DFT results

- (100)-oriented Ga$_{4}$AlN$_{3}$P$_{2}$ surface (C2), 15.4 Å thin film: HISS (remark: doubtful: it includes the strain energy of another functional's geometry) surface energy per unit area 2.3 J/m²
- (110)-oriented TiNb surface (P4/mmm), 7.2 Å thin film: vdW-DF-cx (remark: doubtful: it includes the strain energy of another functional's geometry) surface energy per unit area 2.3 J/m²